Computed values

According to r2SCAN, Sn3Si2C4Ge (space group P1, no. 1) (remark: doubtful: it includes the strain energy of another functional's geometry) has a mixing energy relative to Si5C4Ge and Sn5C4Ge in the I-4 structure of 35.66 meV/atom.